Simulation summary

Q: What does LAK on r²SCAN geometries give for the 3C polytype of SiC (F-43m) with titanium substituting for 3.12% of the carbon at a dopant density of 1.5×10²¹ cm⁻³ (ordered neutral dopants, r2SCAN lattice parameters of the pristine host, site symmetry 3m, spin-orbit coupling neglected) (remark: not checked against measurements)?
A: The theoretical mean energy of the lowest Ti d level in the gap (above the valence band edge) is 1.27 eV, the theoretical bottom of the lowest Ti d level in the gap (above the valence band edge) is 1.09 eV, the theoretical top of the lowest Ti d level in the gap (above the valence band edge) is 1.41 eV, the filling of the lowest Ti d level in the gap is 100 % and the share on Ti of the lowest Ti d level in the gap is 45 %.

Task: estimate the HSE06 on r²SCAN geometries result for 4H-SiC (P63mc) with Ti on 1.56% of the C sites (7.6×10²⁰ cm⁻³) (periodic array of neutral dopants, site beside 4 Si (quasi-cubic), at the undoped r2SCAN lattice, site symmetry m, no spin-orbit coupling) (remark: not checked against measurements).
Answer: theoretical mean energy of the lowest Ti d level in the gap (above the valence band edge) 1.11 eV, theoretical bottom of the lowest Ti d level in the gap (above the valence band edge) 1.02 eV, theoretical top of the lowest Ti d level in the gap (above the valence band edge) 1.26 eV, filling of the lowest Ti d level in the gap 100 % and share on Ti of the lowest Ti d level in the gap 45 %